Computed values

Task: estimate the HSE06 (partly with r2SCAN force constants) + T-matrix and Boltzmann transport result for Mg_Hf in baddeleyite-type hafnium oxide (-2 charge state, 1 × 10²⁰ defects per cm³, excluding phonon scattering by free carriers) (remark: the same calculation in r2SCAN missed its lab check on dopants that give free carriers; the host's anharmonic force constants fit less well than usual).
Answer: mean phonon-defect scattering rate at 1.5 THz (mass perturbation only) 0.73 ns⁻¹, mean phonon-defect scattering rate at 2 THz (mass perturbation only) 2.2 ns⁻¹, mean phonon-defect scattering rate at 3 THz (mass perturbation only) 13 ns⁻¹, mean phonon-defect scattering rate at 4 THz (mass perturbation only) 37 ns⁻¹, mean phonon-defect scattering rate at 6 THz (mass perturbation only) 51 ns⁻¹ and mean phonon-defect scattering rate at 8 THz (mass perturbation only) 19 ns⁻¹

Q: What does PBEsol (partly with r2SCAN force constants) + T-matrix and Boltzmann transport give for W on Si's site in 4H-SiC (P63mc) (4H polytype, quasi-cubic (k) Si site, charge +2, no free-carrier scattering, 1e20 defects/cm³) (remark: the same calculation in r2SCAN missed its lab check on dopants that give free carriers; from a small supercell, whose images affect the defect strongly)?
A: The mean phonon-defect scattering rate at 2 THz (mass perturbation only) is 4.2 ns⁻¹, the mean phonon-defect scattering rate at 3 THz (mass perturbation only) is 56 ns⁻¹, the mean phonon-defect scattering rate at 4 THz (mass perturbation only) is 710 ns⁻¹, the mean phonon-defect scattering rate at 6 THz (mass perturbation only) is 110 ns⁻¹, the mean phonon-defect scattering rate at 8 THz (mass perturbation only) is 59 ns⁻¹ and the mean phonon-defect scattering rate at 12 THz (mass perturbation only) is 68 ns⁻¹.

Task: estimate the PBEsol (partly with r2SCAN force constants) + T-matrix and Boltzmann transport result for Al_Zn in indium gallium zinc oxide (R3m, No. 160) (ordered host, 1×10²⁰ defects per cm³ in charge state +1, excluding free-carrier scattering) (remark: the same calculation in r2SCAN missed its lab check on dopants that give free carriers; the real, disordered material conducts heat much less well).
Answer: mean phonon-defect scattering rate at 0.5 THz (mass perturbation only) 0.0019 ns⁻¹, mean phonon-defect scattering rate at 1 THz (mass perturbation only) 0.031 ns⁻¹, mean phonon-defect scattering rate at 1.5 THz (mass perturbation only) 0.16 ns⁻¹, mean phonon-defect scattering rate at 2 THz (mass perturbation only) 0.62 ns⁻¹, mean phonon-defect scattering rate at 3 THz (mass perturbation only) 8.0 ns⁻¹ and mean phonon-defect scattering rate at 4 THz (mass perturbation only) 19 ns⁻¹

Task: estimate the PBEsol (partly with r2SCAN force constants) + T-matrix and Boltzmann transport result for Si_N in 2H-aluminum nitride (-1 charge state, 1 × 10²⁰ defects per cm³, excluding phonon scattering by free carriers) (remark: the same calculation in r2SCAN missed its lab check on dopants that give free carriers; the change in the bonds probably reaches beyond the atoms calculated).
Answer: mean phonon-defect scattering rate at 2 THz (mass perturbation only) 0.037 ns⁻¹, mean phonon-defect scattering rate at 3 THz (mass perturbation only) 0.20 ns⁻¹, mean phonon-defect scattering rate at 4 THz (mass perturbation only) 0.71 ns⁻¹, mean phonon-defect scattering rate at 6 THz (mass perturbation only) 6.0 ns⁻¹, mean phonon-defect scattering rate at 8 THz (mass perturbation only) 12 ns⁻¹ and mean phonon-defect scattering rate at 12 THz (mass perturbation only) 8.8 ns⁻¹

Task: estimate the HSE06 (partly with r2SCAN force constants) + T-matrix and Boltzmann transport result for Ca_Zn in wurtzite zinc oxide (N_defect = 1E+20 cm-3, zero defect charge) (remark: the same calculation in r2SCAN missed its lab check).
Answer: mean phonon-defect scattering rate at 1.5 THz (mass perturbation only) 0.12 ns⁻¹, mean phonon-defect scattering rate at 2 THz (mass perturbation only) 0.37 ns⁻¹, mean phonon-defect scattering rate at 3 THz (mass perturbation only) 3.6 ns⁻¹ and mean phonon-defect scattering rate at 4 THz (mass perturbation only) 11 ns⁻¹

Task: estimate the r2SCAN + T-matrix and Boltzmann transport result for Y_Al in zinc-blende aluminum phosphide (N_defect = 1E+20 cm-3, zero defect charge) (remark: this method missed its lab check).
Answer: mean phonon-defect scattering rate at 1 THz (mass perturbation only) 0.20 ns⁻¹, mean phonon-defect scattering rate at 1.5 THz (mass perturbation only) 1.4 ns⁻¹, mean phonon-defect scattering rate at 2 THz (mass perturbation only) 7.3 ns⁻¹, mean phonon-defect scattering rate at 3 THz (mass perturbation only) 150 ns⁻¹, mean phonon-defect scattering rate at 4 THz (mass perturbation only) 76 ns⁻¹ and mean phonon-defect scattering rate at 6 THz (mass perturbation only) 47 ns⁻¹

Task: estimate the HSE06 (partly with r2SCAN force constants) + T-matrix and Boltzmann transport result for H_N in beta-silicon nitride (2c position of the N sublattice (on the triad axis), uncharged, H displaced from the site on relaxation, 1E20 defects/cm3) (remark: the same calculation in r2SCAN missed its lab check; this method makes the pure crystal's conductivity far too high; rough, as an atom is too loosely held to be harmonic).
Answer: mean phonon-defect scattering rate at 2 THz (mass perturbation only) 0.026 ns⁻¹, mean phonon-defect scattering rate at 3 THz (mass perturbation only) 0.17 ns⁻¹, mean phonon-defect scattering rate at 4 THz (mass perturbation only) 0.33 ns⁻¹, mean phonon-defect scattering rate at 6 THz (mass perturbation only) 2.1 ns⁻¹, mean phonon-defect scattering rate at 8 THz (mass perturbation only) 9.4 ns⁻¹ and mean phonon-defect scattering rate at 12 THz (mass perturbation only) 16 ns⁻¹

Task: estimate the r2SCAN + T-matrix and Boltzmann transport result for H on N's site in wurtzite InN (P63mc) (charge +2, no free-carrier scattering, 1e20 defects/cm³) (remark: this method missed its lab check on dopants that give free carriers; rough, as an atom is too loosely held to be harmonic).
Answer: mean phonon-defect scattering rate at 0.5 THz (mass perturbation only) 0.00025 ns⁻¹, mean phonon-defect scattering rate at 1 THz (mass perturbation only) 0.0039 ns⁻¹, mean phonon-defect scattering rate at 1.5 THz (mass perturbation only) 0.019 ns⁻¹, mean phonon-defect scattering rate at 2 THz (mass perturbation only) 0.059 ns⁻¹, mean phonon-defect scattering rate at 3 THz (mass perturbation only) 0.40 ns⁻¹ and mean phonon-defect scattering rate at 4 THz (mass perturbation only) 0.30 ns⁻¹

Task: estimate the r2SCAN + T-matrix and Boltzmann transport result for Ta_In in ZB indium phosphide (neutral charge state, spin moment 2 μB, defect density 1×10²⁰ cm⁻³) (remark: this method missed its lab check; leaves out scattering by the defect's spin or reorientation).
Answer: mean phonon-defect scattering rate at 0.5 THz (mass perturbation only) 0.019 ns⁻¹, mean phonon-defect scattering rate at 1 THz (mass perturbation only) 0.55 ns⁻¹, mean phonon-defect scattering rate at 1.5 THz (mass perturbation only) 13 ns⁻¹, mean phonon-defect scattering rate at 2 THz (mass perturbation only) 20 ns⁻¹ and mean phonon-defect scattering rate at 3 THz (mass perturbation only) 11 ns⁻¹

Q: What does r2SCAN + T-matrix and Boltzmann transport give for S_As in cubic gallium arsenide (+1 charge state, 1 × 10²⁰ defects per cm³, excluding phonon scattering by free carriers) (remark: this method missed its lab check on dopants that give free carriers)?
A: The mean phonon-defect scattering rate at 0.5 THz (mass perturbation only) is 0.0040 ns⁻¹, the mean phonon-defect scattering rate at 1 THz (mass perturbation only) is 0.070 ns⁻¹, the mean phonon-defect scattering rate at 1.5 THz (mass perturbation only) is 0.44 ns⁻¹, the mean phonon-defect scattering rate at 2 THz (mass perturbation only) is 2.5 ns⁻¹, the mean phonon-defect scattering rate at 3 THz (mass perturbation only) is 9.8 ns⁻¹ and the mean phonon-defect scattering rate at 4 THz (mass perturbation only) is 3.2 ns⁻¹.

Task: estimate the PBEsol (partly with r2SCAN force constants) + T-matrix and Boltzmann transport result for H on Si's site in diamond cubic Si (Fd-3m) (charge +1, H relaxed off the site, like an interstitial beside a vacancy, no free-carrier scattering, 1e20 defects/cm³) (remark: the same calculation in r2SCAN missed its lab check on dopants that give free carriers; from a small supercell, whose images affect the defect strongly; rough, as an atom is too loosely held to be harmonic; sensitive to a small gap between the defect's levels).
Answer: mean phonon-defect scattering rate at 1 THz (mass perturbation only) 0.029 ns⁻¹, mean phonon-defect scattering rate at 1.5 THz (mass perturbation only) 0.15 ns⁻¹, mean phonon-defect scattering rate at 2 THz (mass perturbation only) 0.48 ns⁻¹, mean phonon-defect scattering rate at 3 THz (mass perturbation only) 3.9 ns⁻¹, mean phonon-defect scattering rate at 4 THz (mass perturbation only) 17 ns⁻¹ and mean phonon-defect scattering rate at 6 THz (mass perturbation only) 74 ns⁻¹

Task: estimate the HSE06 (partly with r2SCAN force constants) + T-matrix and Boltzmann transport result for Se_Ge in diamond-cubic germanium (N_defect = 1E+20 cm-3, zero defect charge) (remark: the same calculation in r2SCAN missed its lab check; rough, as its electronic state depends on the k-points; the force constants are rough).
Answer: mean phonon-defect scattering rate at 0.5 THz (mass perturbation only) 8e-05 ns⁻¹, mean phonon-defect scattering rate at 1 THz (mass perturbation only) 0.0015 ns⁻¹, mean phonon-defect scattering rate at 1.5 THz (mass perturbation only) 0.010 ns⁻¹, mean phonon-defect scattering rate at 2 THz (mass perturbation only) 0.090 ns⁻¹, mean phonon-defect scattering rate at 3 THz (mass perturbation only) 0.25 ns⁻¹ and mean phonon-defect scattering rate at 4 THz (mass perturbation only) 0.13 ns⁻¹